Simulation summary

compound & space group & system & theory & calculated smallest direct gap [eV] \\
\hline
tetragonal ordered Sn₀.₅Ge₀.₅O & P4/nmm & under uniaxial strain of +3% in the [110] direction & PBE0@PBE & 3.239 \\
rhombohedral LaScCr₂O₆ & R3 & pressurized to 5 GPa & r2SCAN meta-GGA & 2.502 \\